Simulation summary

With DFT (r2SCAN), we obtain for Ti at the Σ13 (320)[001] symmetric tilt grain boundary in fcc Cu (one solute atom per 0.69 nm²) (remark: this method missed its lab check) a ΔE_seg for the most stable segregation site, bulk Cu substitutional reference (negative = attractive) of -0.57 eV.